{"compound": "monoclinic HgMg3O2S2", "space_group": "C2, No. 5", "method": "r2SCANh", "remark": "doubtful: it includes the strain energy of another functional's geometry", "mixing enthalpy with respect to I-42d Hg2OS and I-42d Mg2OS [meV atom⁻¹]": -24.10}